hybrid DFT (HSE06) predicts that the Mo interstitial in BiSbTe₃ (space group P2/m, monoclinic) (ordered alloy) has a shortest Mo–Te separation, defect charge +3 of 2.80 Å, a shortest Mo–Sb separation, defect charge +1 of 2.67 Å and a shortest Mo–Sb separation, defect charge 0 of 2.59 Å.